Simulation summary

Crystal, System, Theory, Remark, Result
additional H atom in a-TaC, average over simulation cells, r2SCAN on a learned potential's geometries, "a learned potential made the glass; too high, as those sites weren't relaxed in DFT", median energy of its other sites above the most stable 2.06 eV
aqueous-phase scission of the titanium–oxygen bond in Ti(OH)F2-OTi(OH)3 (a molecular model for TiO2) by HCl, "3 additional explicit water molecules, 1 M preassociated etchant, incoming ligand binds to the metal first", LC-ωPBE-D3(BJ)/SMD//B3LYP-D4, "this method missed its lab check; includes the metal's uptake of water; the metal may hold too few waters; forms with a further bridge, which can be much lower, were left out", "Gibbs energy of the reactant complex relative to the separated reactants (25 °C) -36.5 kJ/mol; Gibbs energy of the intermediate relative to the separated reactants (with the bond whole and a new group other than water on the metal, 25 °C) -19.3 kJ/mol; Gibbs energy of the second transition state relative to the separated reactants (Ti-O breaks, 25 °C) 6.2 kJ/mol; Gibbs energy of the product complex relative to the separated reactants (25 °C) -21.2 kJ/mol"